First-principles data

compound; case; functional; remark; result
amorphous In-Ga-Zn oxide (In:Ga:Zn = 1:4:1); "Ga atom (with a share of the trapped electrons; neighbours O at 1.88, 1.89 and 2.01 Å; nearest metal Ga at 2.43 Å; 1.48 Å from the defect) at an O vacancy (charge 0; the missing O was bonded to 3 Ga; nearest metals Ga at 1.5 Å, Ga at 1.6 Å, Ga at 2.6 Å, Ga at 3.5 Å and Zn at 3.5 Å)"; r2SCAN; "such values missed their lab check; a learned potential made the glass; the sign means little, as η is near 1"; "C_Q (e²qQ/h) of ⁷¹Ga 28.3 MHz; quadrupole asymmetry parameter η 0.96"
amorphous Ga2O3; "Ga atom (neighbours O at 1.89, 1.94, 1.94 and 1.97 Å; H at 1.65 Å; nearest metal Ga at 2.79 Å; 1.65 Å from the defect) at interstitial H (charge -1; as H on metal; nearest metals Ga at 1.7 Å, Ga at 1.8 Å, Ga at 2.6 Å, Ga at 2.9 Å and Ga at 3.2 Å)"; r2SCAN; "such values missed their lab check; a learned potential made the glass; usually not the lowest form at this charge"; "C_Q (e²qQ/h) of ⁷¹Ga 15.9 MHz; quadrupole asymmetry parameter η 0.83"
amorphous In-Ga oxide (In:Ga = 1:1); "Ga atom (bonded to 6 O; to 5 O without the defect; 2.32 Å from the defect) at interstitial H (charge -1; as a hydroxyl; nearest metals Ga at 2.3 Å, In at 2.6 Å, In at 2.7 Å, Ga at 2.7 Å and Ga at 2.7 Å)"; r2SCAN; "such values missed their lab check; a learned potential made the glass; metals trap two of the electrons, and in HSE06 such forms are almost never as stable as charge +1; includes a lasting rearrangement of the glass; the sign means little, as η is near 1"; "C_Q (e²qQ/h) of ⁷¹Ga 12.4 MHz; quadrupole asymmetry parameter η 0.94"
In-Ga-O in the amorphous phase (In:Ga at. ratio 1:5); Ga atom (bonded to 5 O at 1.88 to 2.02 Å) (the lower in coupling of 2 such), quenched, defect-free, sample ID 8; r2SCAN with semicore states; "such values missed their lab check; a learned potential made the glass; the sign means little, as η is near 1"; C_Q (e²qQ/h) of ⁷¹Ga 7.9 MHz
amorphous In-Ga-Zn oxide (In:Ga:Zn = 3:2:1); "Ga atom (bonded to 5 O; 3.79 Å from the defect) at an O vacancy (charge +2; the missing O was bonded to 2 In and 1 Ga; nearest metals Ga at 2.1 Å, In at 2.4 Å, In at 2.4 Å, In at 3.5 Å and Ga at 3.7 Å)"; r2SCAN; "such values missed their lab check; a learned potential made the glass"; "C_Q (e²qQ/h) of ⁷¹Ga 24.5 MHz; quadrupole asymmetry parameter η 0.34"
Ga-Zn-O in the amorphous phase (Ga:Zn at. ratio 5:1); "Ga atom (neighbours O at 1.83, 1.85 and 1.90 Å; H at 1.56 Å; nearest metal Ga at 2.94 Å; 1.56 Å from the defect) at an O vacancy holding one H (charge +1; as H on metal; the missing O was bonded to 2 Ga and 1 Zn; nearest metals Ga at 1.7 Å, Zn at 2.0 Å, Ga at 2.5 Å, Ga at 2.8 Å and Ga at 3.2 Å)"; r2SCAN; "such values missed their lab check; a learned potential made the glass; the sign means little, as η is near 1"; "C_Q (e²qQ/h) of ⁷¹Ga -16.2 MHz; quadrupole asymmetry parameter η 0.93"
amorphous In-Ga-Zn oxide (In:Ga:Zn = 1:3:6); Ga atom (bonded to 4 O at 1.85 to 1.92 Å), defect-free, quenched sample 6; LAK on r2SCAN geometries; "such values missed their lab check; a learned potential made the glass"; C_Q (e²qQ/h) of ⁷¹Ga 21.9 MHz
amorphous 2:3:1 indium-gallium-zinc oxide; "Ga atom (bonded to 4 O; to 5 O without the defect; 2.57 Å from the defect) at interstitial H (charge +1; as a hydroxyl; nearest metals Ga at 2.6 Å, Zn at 2.6 Å, In at 2.7 Å, In at 2.7 Å and In at 2.7 Å)"; HSE06 on r2SCAN geometries; "such values missed their lab check; a learned potential made the glass; the structure isn't a minimum in HSE06; includes a lasting rearrangement of the glass"; C_Q (e²qQ/h) of ⁷¹Ga 33.2 MHz
amorphous 1:2:1 indium-gallium-zinc oxide; "Ga atom (bonded to 4 O; 2.52 Å from the defect) at interstitial H (charge +1; as a hydroxyl; nearest metals Ga at 2.5 Å, Ga at 2.5 Å, Zn at 2.9 Å, In at 3.0 Å and In at 4.0 Å)"; LAK on r2SCAN geometries; "such values missed their lab check; a learned potential made the glass; includes a lasting rearrangement of the glass"; C_Q (e²qQ/h) of ⁷¹Ga 21.2 MHz
In-Ga-O in the amorphous phase (In:Ga at. ratio 2:1); "Ga atom (neighbours O at 1.83, 1.83, 1.90 and 1.92 Å; nearest metal In at 3.22 Å; 2.23 Å from the defect) at interstitial H (charge +1; as a hydroxyl; nearest metals Ga at 2.2 Å, Ga at 2.5 Å, In at 2.7 Å, In at 2.8 Å and Ga at 2.8 Å)"; r2SCAN; "such values missed their lab check; a learned potential made the glass"; "C_Q (e²qQ/h) of ⁷¹Ga -16.2 MHz; quadrupole asymmetry parameter η 0.76"
Ga-Zn-O in the amorphous phase (Ga:Zn at. ratio 2:1); Ga atom (bonded to 4 O at 1.83 to 1.95 Å), quenched, defect-free, sample ID 8; LAK on r2SCAN geometries; "such values missed their lab check; a learned potential made the glass"; C_Q (e²qQ/h) of ⁷¹Ga 25.7 MHz
Ga-Zn-O in the amorphous phase (Ga:Zn at. ratio 1:5); "Ga atom (bonded to 4 O; 3.88 Å from the defect) at interstitial H (charge -1; as a hydroxyl; nearest metals Zn at 2.5 Å, Zn at 2.5 Å, Zn at 3.3 Å, Zn at 3.4 Å and Zn at 3.6 Å)"; r2SCAN; "such values missed their lab check; a learned potential made the glass; it may ionize in a larger cell; metals trap two of the electrons, and in HSE06 such forms are almost never as stable as charge +1; the sign means little, as η is near 1"; "C_Q (e²qQ/h) of ⁷¹Ga -12.5 MHz; quadrupole asymmetry parameter η 0.97"